ZnHf₄InC₂ in P6̄m2
functional: DFT-r2SCAN
ΔHf: -0.74 eV atom⁻¹

La3Tl3S3TeSe2 in Cm
functional: DFT-PBEsol
εs: 21.4

KRbNa₂S₂ in P4mm
functional: DFT-r2SCAN
volume: 26.8 Å^3/atom

Sr₂ScSbO₆ in Fm3̄m
functional: DFT (LDA)
ΔHf: -3.11 eV atom⁻¹